r2SCAN+SOC run on KAgAlF6 in C2 finished: calculated band gap = 0.0 eV
DFT-PBEsol run on Mo2GaC MAX phase in P63/mmc finished: lowest optical phonon at the zone centre (negative if imaginary) = 80.66 cm⁻¹
r2SCAN+D3(BJ) run on calcium metagermanate perovskite in #62, -2.25% biaxial (100) strain at constant perpendicular cell length finished: lowest optical phonon at the zone centre (negative if imaginary) = 160.6 cm⁻¹, mean electronic relative permittivity = 3.929, long-wavelength refractive index (mean over directions) = 1.982
DFT-PBEsol run on In3AlAsSb3 in R3m finished: elastic constant C44 = 20.74 GPa, Poisson's ratio (Hill average) = 0.291, Vickers hardness (empirical estimate) = 3.499 GPa, longitudinal speed of sound in a polycrystal = 3.840 km/s, transverse speed of sound in a polycrystal = 2.084 km/s, elastic Debye temperature = 219.0 K
DFT-HSE06 run on o-hafnium dioxide in #29 finished: formation energy = -3.6 eV/atom [experiment: HfO2 (monoclinic, P21/c): formation enthalpy -1113 kJ/mol (298 K)]
DFT-r2SCAN run on ScBiSbInO6 in #146 finished: electron effective mass = 0.63 m_e
SCAN run on AuSn in R-3m finished: density of states within about 0.2 eV of the Fermi level = 0.414 states/eV per atom, mean Fermi velocity = 13.99 10⁵ m/s
PET-OMAD-S (machine-learned potential) run on NbSi3C4 in #160 finished: formation energy = -0.1 eV/atom